Computed values

| Compound | Case | Method | Remark | ¹⁷O quadrupolar coupling constant C_Q [MHz] |
|---|---|---|---|---|
| amorphous phase of InGaZnO4 (270 K/ps quench) | O atom (bonded to 1 In, 1 Ga and 1 Zn; 3.91 Å from the defect) at interstitial H (charge +1; as a hydroxyl; nearest metals Ga at 2.5 Å, In at 2.7 Å, Zn at 3.0 Å, In at 3.2 Å and Ga at 3.6 Å) | HSE06 on r2SCAN geometries | such values missed their lab check; a learned potential made the glass | 4.69 |